Simulation summary

With DFT-r2SCAN, we obtain for AgNi2Te3 in P-3m1 a DOS at E_F of 0.22 per eV per atom.
Calculations on Cu2AuGa in I-4m2 with DFT-r2SCAN yield a DOS at E_F of 0.30 per eV per atom.
With DFT-r2SCAN, we obtain for La5Co6 in Cmmm a DOS at E_F of 0.41 per eV per atom.
With DFT-r2SCAN, we obtain for Ti4Ni3Ga in R-3m a DOS at E_F of 1.09 per eV per atom.
Calculations on Y2NiCu3Al4 in P-4m2 with DFT-r2SCAN yield a DOS at E_F of 0.52 per eV per atom.
With DFT-r2SCAN, we obtain for La5Cu4AuAl15 in I4mm a DOS at E_F of 0.26 per eV per atom.
With DFT-r2SCAN, we obtain for WMo2Ga8 in C2/m a DOS at E_F of 0.062 per eV per atom.
Calculations on NiGaAl in Pnma with DFT-r2SCAN yield a DOS at E_F of 0.35 per eV per atom.
With DFT-r2SCAN, we obtain for PdTl2 in I4/mcm a DOS at E_F of 0.40 per eV per atom.
Calculations on La3Rh4In4 in Immm with DFT-r2SCAN yield a DOS at E_F of 0.52 per eV per atom.
Calculations on Ca4AuGe3 in Pmm2 with DFT-r2SCAN yield a DOS at E_F of 0.54 per eV per atom.
Calculations on LaPtAu in Imm2 with DFT-r2SCAN yield a DOS at E_F of 0.53 per eV per atom.
Calculations on Sr3YSe4 in Cmmm with r2SCAN+rVV10 yield a DOS at E_F of 0.26 per eV per atom.
With DFT-r2SCAN, we obtain for Cs8Au5H in I-4 a DOS at E_F of 0.95 per eV per atom.
Calculations on BaLa2Mn3O9 in P-3c1 with r2SCAN+U yield a DOS at E_F of 0.063 per eV per atom.
Calculations on Y6Ni2Pt in Immm with DFT-r2SCAN yield a DOS at E_F of 0.73 per eV per atom.
With DFT-r2SCAN, we obtain for La3Ni3Bi in P63/m a DOS at E_F of 0.47 per eV per atom.
Calculations on ScCrAs2 in R-3m with DFT-r2SCAN yield a DOS at E_F of 0.11 per eV per atom.
With DFT-r2SCAN, we obtain for NbPd12Ga3 in P4/mmm a DOS at E_F of 0.54 per eV per atom.
Calculations on FeCrSe4 in C2/m with r2SCAN+rVV10 yield a DOS at E_F of 0.35 per eV per atom.
Calculations on Nb14RhIr in Cmmm with DFT-r2SCAN yield a DOS at E_F of 0.85 per eV per atom.
Calculations on MnIr4 in I4/m with DFT-r2SCAN yield a DOS at E_F of 0.77 per eV per atom.
With r2SCAN+U, we obtain for BaSrFe2O6 in P4/mmm a DOS at E_F of 0.14 per eV per atom.
With DFT-r2SCAN, we obtain for Pt2Au3Zn4 in C2/m a DOS at E_F of 0.22 per eV per atom.